DFT results

Formula  System  Method  Remark  Result
substitutional Cl at a lattice site 4.6 Å below the stepped Ir(211) surface  -  BEEF-vdW on rescaled rev-vdW-DF2 geometries  the same calculation in rev-vdW-DF2 missed its lab check on pure metals  E_sub (Cl from HCl(g) − ½H2(g), Ir to Ir(s)) 5.04 eV
Cu_Al in NiAl(110) (top surface layer, Al/Ni-terminated)  -  RPBE on rescaled rev-vdW-DF2 geometries  the same calculation in rev-vdW-DF2 missed its lab check on pure metals  E_sub (Cu replacing Al, solid Cu and Al as references) 1.18 eV; segregation energy ΔE_seg referenced to a like site 4.2 Å beneath the surface (negative values favour this site) 0.13 eV
substitutional B at the Ti site 1.3 Å below the Al-terminated Al3Ti(110) surface  optimized geometry has B off its nominal site  RPBE on rescaled rev-vdW-DF2 geometries  the same calculation in rev-vdW-DF2 missed its lab check on pure metals; metastable, as a structure with a displaced host atom lies lower  energy change on replacing one titanium atom with boron drawn from gaseous BH3 less 3/2 H2, the removed atom going to solid titanium 2.44 eV; segregation energy ΔE_seg referenced to a like site 4.0 Å beneath the surface (negative values favour this site) 0.11 eV
As substituting for one Rh atom at a depth of 3.7 Å in Rh(100)  -  r2SCAN+rVV10 on rescaled rev-vdW-DF2 geometries  the same calculation in rev-vdW-DF2 missed its lab check on pure metals  energy change on replacing one rhodium atom with arsenic drawn from gaseous AsH3 less 3/2 H2, the removed atom going to solid rhodium -0.69 eV
Ni/Si-terminated NiSi(111) with one Ni atom 1.7 Å below the surface replaced by Ti  lattice parameters b < a < c  r2SCAN+rVV10 on rescaled rev-vdW-DF2 geometries  the same calculation in rev-vdW-DF2 missed its lab check on pure metals  substitution energy ΔE_sub (Ti source: solid Ti, Ni sink: bulk ferromagnetic Ni) 0.87 eV; segregation energy ΔE_seg referenced to a like site 4.0 Å beneath the surface (negative values favour this site) -0.41 eV
Zn in place of one Ru atom 2.1 Å below the Ru(0001) surface  -  BEEF-vdW on rescaled rev-vdW-DF2 geometries  the same calculation in rev-vdW-DF2 missed its lab check on pure metals  E_sub (Zn replacing Ru, solid Zn and Ru as references) 0.39 eV; segregation energy ΔE_seg referenced to a like site 4.2 Å beneath the surface (negative values favour this site) -0.03 eV
Al/Ir-terminated IrAl(110) with one Al atom 4.4 Å below the surface replaced by Rh  -  rev-vdW-DF2  this method missed its lab check on pure metals  E_sub (Rh replacing Al, solid Rh and Al as references) 3.38 eV
Au on Ni's site in amorphous Zr61Ni39  mean over sites  RPBE on r2SCAN geometries  not checked against measurements; a learned potential made the glass; only 2 sites gave a value  substitution energy with bulk Au and bulk Ni as reference states -0.16 eV
Cu in place of one W atom 1.2 Å below the Si-terminated tetragonal WSi2(112) surface  -  rev-vdW-DF2  this method missed its lab check on pure metals  E_sub (Cu replacing W, solid Cu and W as references) 1.85 eV; segregation energy ΔE_seg referenced to a like site 5.1 Å beneath the surface (negative values favour this site) -0.48 eV
I in place of one Nb atom 1.2 Å below the Si-terminated NbSi2(10-12) surface  I relaxes off the site  r2SCAN+rVV10 on rescaled rev-vdW-DF2 geometries  the same calculation in rev-vdW-DF2 missed its lab check on pure metals; a host atom moved far off its site  E_sub (I from HI(g) − ½H2(g), Nb to Nb(s)) 1.34 eV
Ta substituting for one Al atom at a depth of 2.4 Å in Al(111)  -  rev-vdW-DF2  this method missed its lab check on pure metals  E_sub (Ta replacing Al, solid Ta and Al as references) -0.47 eV; segregation energy ΔE_seg referenced to a like site 4.7 Å beneath the surface (negative values favour this site) 0.35 eV
Ga in place of one Ir atom 3.5 Å below the Si-terminated IrSi(011) surface  axes b < a < c  RPBE on rescaled rev-vdW-DF2 geometries  the same calculation in rev-vdW-DF2 missed its lab check on pure metals; a whole plane shifted sideways, so it may depend on the slab's size  energy change on replacing one iridium atom with gallium drawn from gaseous GaH3 less 3/2 H2, the removed atom going to solid iridium -0.07 eV
Al/Sc-terminated Al3Sc(111) with one Al atom 4.9 Å below the surface replaced by O  optimized geometry has O off its nominal site  r2SCAN+rVV10 on rescaled rev-vdW-DF2 geometries  the same calculation in rev-vdW-DF2 missed its lab check on pure metals  ΔE for host + H2O(g) → host with O replacing one Al + H2(g) + Al(s) 0.42 eV
Si-terminated Mo3Si(110) with one Si atom in the surface plane replaced by Zn  -  r2SCAN+rVV10 on rescaled rev-vdW-DF2 geometries  the same calculation in rev-vdW-DF2 missed its lab check on pure metals  E_sub (Zn replacing Si, solid Zn and Si as references) 1.25 eV; segregation energy ΔE_seg referenced to a like site 3.2 Å beneath the surface (negative values favour this site) 0.13 eV
Rh in place of one Co atom 3.8 Å below the Si-terminated CoSi2(111) surface  -  r2SCAN+rVV10 on rescaled rev-vdW-DF2 geometries  the same calculation in rev-vdW-DF2 missed its lab check on pure metals; the thin clean slab is slightly more stable with its upper planes slid  substitution energy ΔE_sub (Rh source: solid Rh, Co sink: bulk ferromagnetic Co) -0.16 eV
O in place of one W atom in the top plane of the W(100) surface  O relaxes off the site  BEEF-vdW on rescaled rev-vdW-DF2 geometries  the same calculation in rev-vdW-DF2 missed its lab check on pure metals; metastable, as the impurity lies lower away from the site  ΔE for host + H2O(g) → host with O replacing one W + H2(g) + W(s) -0.69 eV; segregation energy ΔE_seg referenced to a like site 4.6 Å beneath the surface (negative values favour this site) -4.37 eV